Within r²SCAN ΔSCF on r²SCAN+rVV10 geometries, a C atom (bonded to 3 H and N) of intact adsorbed MeNH2 on clean C54-TiSi<sub>2</sub>(001) (at a coverage of 0.64/nm²) (remark: its lab check passed, but had no case like this; the thin slab distorts; the surface is metastable, as it has a lower form) is found to have a core-level C 1s binding energy (from the Fermi level, calibrated to one measured line) of 286.71 eV.
The Sc–vacancy complex (Sc<sub>Ga</sub>–V<sub>N</sub>) in wurtzite GaN (space group P6<sub>3</sub>mc) (charge +2, spin 1/2, about Cs symmetry, nucleus: Ga with 4 N at 1.92 to 1.98 Å, 6.35 Å from the atom with the most spin, mean of 2 alike) was studied in DD-PBE0 on HSE06 geometries, where its quadrupole coupling eQVzz/h of ⁶⁹Ga equals 13.3 MHz and its net spin on the atom (in its Voronoi cell) equals 0.003 electrons.
Within r2SCAN meta-GGA, beryllium interstitial in hydrogenated silicon nitride glass (SiN:H), 20 at.% hydrogen (in charge state 0, mean value across supercells) (remark: the glass is a bond-switching model) is found to have a Bader charge of Be (at the transition state of migration) of 1.72 e, a net spin moment (at the transition state of migration) of 0.0 μB, a distance from Be to its nearest atom (at the transition state of migration) of 1.56 Å and a strain energy of the glass (at the transition state of migration) of 5.80 eV.
Within harmonic transition-state theory on r²SCAN+rVV10//rev-vdW-DF2, the reaction AlH(Cp)* → AlH* + (Cp)* on Al-terminated D023-ZrAl3(110) (remark: the same calculation in rev-vdW-DF2 missed its lab check on barriers) is found to have a log10 of the forward rate constant in s⁻¹ (200 °C) of 7.3, a log10 of the forward rate constant in s⁻¹ (300 °C) of 8.3, a log10 of the forward rate constant in s⁻¹ (400 °C) of 8.9 and a log10 of the backward rate constant in s⁻¹ (300 °C, per site at unit coverages) of 9.4.
Within HSE06 on r²SCAN geometries, an O atom (neighbours Zn at 1.87 Å (which has 3 O), Zn at 1.89 Å (4 O), Zn at 1.89 Å (4 O), Zn at 2.20 Å (5 O); 3.66 Å from the defect) at an O vacancy (charge +2; the missing O was bonded to 4 Zn; nearest metals Zn at 2.3 Å, Zn at 2.4 Å, Zn at 2.6 Å, Zn at 3.3 Å and Zn at 3.4 Å) in a-Ga-Zn-O (cation ratio Ga:Zn = 1:5) (remark: such values missed their lab check; a learned potential made the glass) is found to have a quadrupole coupling C_Q of ¹⁷O of 3.49 MHz and a field-gradient asymmetry η of 0.39.
Within HSE06 hybrid DFT, the Sc–N complex (Sc<sub>Al</sub>–N<sub>i</sub>) in wurtzite AlN (charge +2, spin 1/2, about Cs symmetry, nucleus: Al with 4 N at 1.83 to 1.93 Å, 1.93 Å from the atom with the most spin, mean of 2 alike) (remark: the isotropic part lacks core polarization) is found to have an isotropic ²⁷Al hyperfine coupling a of 26.2 MHz and an axial ²⁷Al hyperfine coupling b (A∥ = a + 2b) of 7.81 MHz.
Within RPBE on r²SCAN+rVV10 geometries, ferroelectric orthorhombic (Pca2_1) Hf<sub>0.5</sub>Zr<sub>0.5</sub>O<sub>2</sub>(001) sandwiched between short-circuited Si-terminated CoSi<sub>2</sub>(001) electrodes (8 cation planes thick, ordered alloy, fluorite-type CoSi2 strained to fit the film, abrupt single-domain model, polarization counted from cubic fluorite, with 1/2 O added and 1/2 H added for each outermost cation at its top interface, polarized toward the top interface) (remark: not checked against measurements; the electrode is strained by up to 5.1%; an electrode reconstructed) is found to have an out-of-plane electric field in the film (negative if it opposes the polarization) of -5.1 MV/cm.
Within harmonic transition-state theory on RPBE//rev-vdW-DF2, H elimination from adsorbed Nb(CH<sub>3</sub>)<sub>3</sub>Cl<sub>2</sub> to adsorbed Nb(CH<sub>2</sub>)(CH<sub>3</sub>)<sub>2</sub>Cl<sub>2</sub> on Si-terminated NbSi<sub>2</sub>(10-12) already carrying 9.8 H/nm² (A = 1.53 nm²) (remark: the surface itself rearranges; the layer rearranges into a higher form than its reference, and a lower one may exist; may be too fast, as any rise to the separated fragments isn't counted) is found to have a log10 of the reaction probability per collision from the gas (300 °C, if the layer doesn't block it) of -23.7.
The Cl–Ta complex (Cl<sub>O</sub>–Ta<sub>Zr</sub>) in monoclinic O<sub>2</sub>Zr (charge 0, spin 1, on the O site with 3 Zr at a mean 2.09 Å, about C1 symmetry, nucleus: Ta with 6 O at 2.10 to 2.22 Å and 1 Cl at 2.36 Å, part of the defect and with the most spin) was studied in HSE06 hybrid DFT (remark: transition-metal guests' couplings missed their lab check; much of the isotropic part may be the PAW potential's error; the PAW potential made test molecules' isotropic parts too large; the orbital term is left out, and may be large; the isotropic part lacks core polarization; in a test radical the isotropic part was over 25% off the all-electron value), where its principal ¹⁸¹Ta hyperfine value (smallest in size) equals -333 MHz, its principal ¹⁸¹Ta hyperfine value (middle in size) equals -388 MHz and its principal ¹⁸¹Ta hyperfine value (largest in size) equals -395 MHz.
Within TASK on r²SCAN geometries, InGaZnO4 (R3m) with Br on 6.25% of the O sites (3.1×10²¹ cm⁻³) (crystal with Ga and Zn in separate layers, periodic array of neutral dopants, site beside 1 Ga and 3 Zn, at the undoped r2SCAN lattice, site symmetry 3m, no spin-orbit coupling) (remark: the same calculation in HSE06 missed its lab check; the structure may be peculiar to so small a cell) is found to have a rise of the absorption edge (undoped host with as many electrons in rigid bands) of 1.906 eV, an optical effective mass (undoped host with as many electrons in rigid bands) of 0.655 m_e and a unscreened plasma energy (undoped host with as many electrons in rigid bands) of 2.54 eV.
Br substituting for Te (Br<sub>Te</sub>) in alpha-MoTe<sub>2</sub> was studied in DD-RSH-CAM (remark: this method missed its lab check), where its transition level above valence band (+1/0) equals 0.71 eV, its transition level below conduction band (+1/0) equals 0.43 eV, its transition level above valence band (0/-1) equals 1.01 eV and its transition level below conduction band (0/-1) equals 0.13 eV.
Within ωB97M-V//ωB97X-D3(BJ), gaseous Ru(acac)3 (acac: acetylacetonate) is found to have a ground-state spin multiplicity of 2.
Within HISS, Ir substituting for Ga (Ir<sub>Ga</sub>) in zinc-blende AsGa (total spin moment of 1 μB in the +1 charge state and 2 μB in the 0 charge state) (remark: the spin is unsure; such barriers missed their lab check, and real ones can be far lower) is found to have a Marcus capture barrier (electron capture at charge +1) of 1.53 eV and a Marcus capture barrier (hole capture at charge 0) of 0.21 eV.
The reaction Cu* + Br* + TMEDA(g) → Cu vacancy + CuBr(TMEDA)(g) (TMEDA = tetramethylethylenediamine) at a top Cu atom (originally bonded to 3 Br) on CuBr surface with (110) orientation (cell area 1.78 nm²) was studied in RPBE//r²SCAN+rVV10 (remark: not checked against measurements; the whole slab distorted, so it may not be the real surface), where its overall reaction energy per atom removed equals 0.04 eV.
The reaction N-H* + Cu(dmap)2 → N-Cu(dmap)* + Hdmap (first ligand exchange; dmap = 1-dimethylamino-2-propoxo) on β-Si<sub>3</sub>N<sub>4</sub>(0001) terminated with 6.0 NH<sub>2</sub> and 6.0 NH groups per nm² (surface supercell of 1.50 nm²) was studied in transition-state theory on r²SCAN+rVV10 (remark: this method missed its lab check on barriers; the products lie above the transition state), where its log10 of the rate constant of crossing the barrier in s⁻¹ (from the adsorbed state, 100 °C) equals 1.3, its log10 of the rate constant of crossing the barrier in s⁻¹ (from the adsorbed state, 200 °C) equals 3.7, its log10 of the rate constant of crossing the barrier in s⁻¹ (from the adsorbed state, 300 °C) equals 5.3 and its log10 of the rate constant of crossing the barrier in s⁻¹ (from the adsorbed state, 400 °C) equals 6.4.
The Ti–vacancy complex (Ti<sub>Mg</sub>–V<sub>O</sub>) in MgO (space group Fm-3m) (charge 0, spin 1, about C4v symmetry, nucleus: O with 6 Mg at 2.09 to 2.12 Å, 3.59 Å from the atom with the most spin, mean of 4 alike) was studied in r²SCAN on HSE06 geometries, where its quadrupole coupling eQVzz/h of ¹⁷O equals -0.04 MHz and its net spin on the atom (in its Voronoi cell) equals 0.009 electrons.
Within optB88-vdW//rev-vdW-DF2, the reaction Ir(hfac)(CO)<sub>2</sub>* → Ir(hfac)(CO)* + CO* on Ir(211) precovered with 7.7 O per nm² (1.82 nm² cell, hfac: hexafluoroacetylacetonate) (remark: the same calculation in rev-vdW-DF2 missed its lab check on clean surfaces' barriers; the barrier may be far too high, as the path may not begin at the reactant's lowest pose; it binds differently on the clean surface) is found to have an energy of the transition state less that on the clean surface, both relative to the gas of 3.37 eV.
Within r²SCAN ΔSCF, an O atom (neighbours Zn at 1.95 Å (which has 4 O), In at 2.12 Å (4 O), In at 2.15 Å (4 O), Zn at 2.26 Å (4 O); 2.56 Å from the defect) at an O vacancy (charge 0; the missing O was bonded to 1 In, 1 Ga and 2 Zn; nearest metals Ga at 1.6 Å, Zn at 1.7 Å, In at 2.1 Å, Zn at 2.6 Å and Ga at 3.3 Å) in amorphous InGaZnO_x (In/Ga/Zn molar ratio 1/1/4) (remark: not checked against measurements; a learned potential made the glass) is found to have a core-level O 1s binding-energy shift (relative to its element's mean in the defect-free film) of 0.65 eV.
Within r2SCAN meta-GGA, the Mo–P complex (Mo<sub>W</sub>–P<sub>Se</sub>) in 2H-Se<sub>2</sub>W (2H polytype, at the measured lattice, charge 0, Cs symmetry, local vibrational mode: the 3rd highest of 3, mainly a stretch of W-P) is found to have a harmonic wavenumber of 355 cm-1.
Si–O bond cleavage in SiF<sub>3</sub>-OHf(OH)<sub>3</sub> (hafnium silicate cluster model) by H<sub>3</sub>PO<sub>4</sub> in aqueous solution (microsolvated by 3 extra waters, 1 mol/L etchant, associative route) was studied in PBE0-D3(BJ)/SMD//B3LYP-D4 (remark: this method missed its lab check; includes the metal's uptake of water; the metal may hold too few waters; forms with a further bridge, which can be much lower, were left out), where its Gibbs energy of the reactant complex relative to the separated reactants (25 °C) equals -50.9 kJ/mol, its Gibbs energy of the first transition state relative to the separated reactants (Si-O forms, 25 °C) equals -18.7 kJ/mol, its Gibbs energy of the first intermediate relative to the separated reactants (adduct, 25 °C) equals -47.5 kJ/mol, its Gibbs energy of the second transition state relative to the separated reactants (H transfer, 25 °C) equals -9.6 kJ/mol, its Gibbs energy of the second intermediate relative to the separated reactants (adduct, 25 °C) equals -23.8 kJ/mol and its Gibbs energy of the third transition state relative to the separated reactants (Si-O breaks, 25 °C) equals 8.5 kJ/mol.
Within r²SCAN on HSE06 geometries, the B–Sn complex (B<sub>C</sub>–Sn<sub>C</sub>) in diamond (C) (charge 0, spin 1/2, about C3v symmetry, nucleus: Sn with 6 C at 1.89 to 2.56 Å and 1 B at 1.94 Å, part of the defect, 1.94 Å from the atom with the most spin) is found to have a net spin on the atom (in its Voronoi cell) of 0.149 electrons.
An O atom (bonded to 2 Ga and 1 Zn at 1.85 to 2.04 Å) in a-Ga-Zn-O (cation ratio Ga:Zn = 1:2) (quenched sample no. 4, free of defects) was studied in r²SCAN with semicore states (remark: such values missed their lab check; a learned potential made the glass), where its quadrupole coupling C_Q of ¹⁷O equals 4.95 MHz.
Hf on Al's site next to Sr on La's site in rhombohedral LaAlO3 (space group R-3c) (in its lowest form at each charge) was studied in DD-r²SCAN (remark: rough, as the host's stress is far from linear; not checked against measurements), where its pressure coefficient of the transition level's height above the valence band (+1/0) equals -7 meV/GPa and its pressure coefficient of the transition level's depth below the conduction band (+1/0) equals -1 meV/GPa.
An ordered monolayer of the alcohol C10H5F17O (R-OH → RO* + ½ H2, R = 1H,1H,2H,2H-perfluorodecyl) on unmodified nickel (111) was studied in rev-vdW-DF2 (remark: this kind of calculation missed its lab check), where its packing density with the lowest energy per molecule (out of 2.4, 2.75 and 3.21) equals 2.40 molecules/nm².